First-principles data

At the RPBE//rev-vdW-DF2 level, the fragmentation of adsorbed CHCHCHCHCHC into CHCHCH and CHCHC adspecies on Si-terminated t-MoSi$_{2}$(112) (remark: not checked against measurements) shows a ΔE$_{rxn}$ (species adsorbed separately) of 0.01 eV.
According to RPBE//rev-vdW-DF2, the reaction SiHN(CH3)2* → N(CH3)2* + SiH* on Ni/Si-terminated NiSi(111) (remark: not checked against measurements) has a ΔE$_{rxn}$ (species adsorbed separately) of -0.66 eV.
At the RPBE//rev-vdW-DF2 level, the step in which adsorbed CH$_{3}$OH and adsorbed O react to give adsorbed CH$_{3}$O and adsorbed OH on Ru(0001) (remark: not checked against measurements) shows a ΔE$_{rxn}$ (species adsorbed separately) of 0.21 eV.
According to rev-vdW-DF2, Cl–Si bond scission of SiCl* to Cl* + Si* over Co(0001) (remark: not checked against measurements) has a ΔE$_{rxn}$ (species adsorbed separately) of -0.11 eV.
At the RPBE//rev-vdW-DF2 level, dissociation of adsorbed C$_{2}$H$_{6}$ into 2 adsorbed CH$_{3}$ on the Al/Ni-terminated NiAl(110) surface (remark: not checked against measurements) shows a ΔE$_{rxn}$ (species adsorbed separately) of 1.58 eV.
According to r2SCAN+rVV10//rev-vdW-DF2, the reaction HMe-amd* → Me-amd* + H* on Si-terminated MnP-type RhSi(011) (axes b < a < c) (HMe-amd: N,N'-dimethylacetamidine, Me-amd: N,N'-dimethylacetamidinate) (remark: not checked against measurements) has a ΔE$_{rxn}$ (species adsorbed separately) of -0.19 eV.
At the rev-vdW-DF2 level, the surface reaction MoO$_{2}$(NH)Cl(ads) → MoO$_{2}$(NH)(ads) + Cl(ads) on the Mo/N-terminated (001) plane of β-Mo$_{2}$N (remark: this method puts whole depositions too far uphill; the program warned about an electronic state) shows a ΔE$_{rxn}$ (species adsorbed separately) of 0.13 eV.
At the HSE06-D3(BJ)//r2SCAN+rVV10 level, the reaction F* + HfCp(NMe2)3 → NMe2* + Hf(C5H5)F(NMe2)2 (HfCp(NMe2)3 = (cyclopentadienyl)tris(dimethylamido)hafnium) on a-SiO$_{2}$ with 4.1 F/nm² (1.45 nm² surface unit cell) (remark: not checked against measurements; one patch of a glass that a learned potential made; the slab has a lower form) shows a ΔE$_{rxn}$ (separated reactants → adsorbed products) of -1.37 eV, a ΔE$_{r}$ for non-interacting reactants going to non-interacting products of -0.66 eV and a product desorption energy of 0.71 eV.